DFT results

| Formula | System | Theory | Remark | Result |
|---|---|---|---|---|
| rutile TiO2 with 1 Sc for Ti and 1 F for O in 8 formula units | lowest arrangement found, stress-free, space group Imm2 | r2SCAN+rVV10 | not checked against measurements | mean Sc–X distance (X = bonded atom) 2.066 Å; shortest bond distance involving scandium 2.035 Å; effective number of nearest neighbors around Sc 6; largest deviation of Sc from its ideal lattice site 0.07 Å; mean Ti–X distance (X = bonded atom) 1.945 Å; shortest bond distance involving titanium 1.800 Å |
| perovskite SrHfO3 with 1 Sc for Hf and 1 Ta for Hf in 8 formula units | lowest arrangement found, stress-free, space group P-1 | r2SCAN+rVV10 | not checked against measurements | mean Sc–X distance (X = bonded atom) 2.096 Å; shortest bond distance involving scandium 2.074 Å; effective number of nearest neighbors around Sc 5.9; largest deviation of Sc from its ideal lattice site 0.00 Å; largest deviation of O from its ideal lattice site 0.45 Å |
| anatase TiO₂ co-doped with 4 Sc and 4 Ta on Ti sites per 8 formula units | most stable of the configurations tested, unstressed P2/c structure | r2SCAN+rVV10 | not checked against measurements | mean Sc–X distance (X = bonded atom) 2.088 Å; effective number of nearest neighbors around Sc 6; mean Ta–X distance (X = bonded atom) 1.980 Å; effective number of nearest neighbors around Ta 5.8 |
| perovskite cell of 8 SrTiO₃ units with co-substitution of 1 Sr by La and 1 Ti by Sc | one quasi-random cell, stress-free, space group R3 | r2SCAN+rVV10 | not checked against measurements | mean Sc–X distance (X = bonded atom) 2.056 Å; shortest bond distance involving scandium 2.041 Å; effective number of nearest neighbors around Sc 6; largest deviation of Sc from its ideal lattice site 0.05 Å; largest deviation of O from its ideal lattice site 0.28 Å |